First-principles data

## a-Nb2O5, reaction Nb-O + H2S → Nb-SH + H-O of one molecule with one Nb-O bond, product structure from scission of a representative 2.01 Å bond in a 141° Nb–O–Nb bridge, target Nb originally bound to 5 O, departing O to 2 Nb
r2SCAN+rVV10 results
remark: a learned potential made the glass; the attacked bond doesn't fully break
Bader charge of the attacked Nb: 2.72 e
Bader charge of the leaving O: -1.26 e
Bader charge of the molecule's S: -0.42 e
Bader charge of the transferred H: 0.64 e